DFT results

We ran r²SCAN+U on the (10-2) face of Na5Mn2AlF12 (space group P2_1/c) and found that its surface energy σ is 0.56 J/m^2. We ran r²SCAN on the (111) surface of Cs2Se2S (space group Pmn21) and found that its surface energy σ is 0.17 J/m^2. We ran r²SCAN on the (110) surface of V2Mn5Co2Al3 (space group I-4m2) and found that its surface energy σ is 2.12 J/m^2. We ran r²SCAN on the (10-10) face of BeTe (space group P6_3mc) and found that its surface energy σ is 0.50 J/m^2. We ran GGA-PBEsol on the (201) face of ZrTi3N3 (space group Cm) and found that its surface energy σ is 2.02 J/m^2. We ran r²SCAN+rVV10 on the (111) face of NO2F (space group C2/c) and found that its surface energy σ is 0.11 J/m^2. We ran r²SCAN+U on the (110) surface of Y2Ni2O7 (space group Fd-3m) (no spin) (remark: may be polar) and found that its surface energy σ is 1.53 J/m^2. We ran r²SCAN+D4 on the (0001) surface of Bi2Po5 (space group R-3m) and found that its surface energy σ is 0.24 J/m^2. When the (210) surface of BaPbNbVO6 (space group F-43m) is calculated with r²SCAN, the surface energy σ is 1.11 J/m^2. When the (101) surface of LaSnF (space group P4/nmm) is calculated with r²SCAN, the surface energy σ is 0.40 J/m^2. When the (107) face of Mn2B2H (space group I4_1/amd) is calculated with r²SCAN, the surface energy σ is 1.26 J/m^2. When the (110) face of AgGeSbO5 (space group Pna2_1) is calculated with r²SCAN (remark: perhaps lowered by a distortion), the surface energy σ is 1.18 J/m^2. When the (10-1) face of Gd2Mn2Ni5Cu3 (space group P2/m) is calculated with r²SCAN, the surface energy σ is 1.72 J/m^2. When the (001) surface of Ni2InP (space group Pmmn) (no spin) is calculated with GGA-PBEsol, the surface energy σ is 0.98 J/m^2. When the (105) face of Fe8Co3Pt (space group I4/mmm) is calculated with r²SCAN, the surface energy σ is 2.68 J/m^2. When the (103) surface of Cd4SiAs4 (space group I41/amd) is calculated with r²SCAN+rVV10, the surface energy σ is 0.55 J/m^2.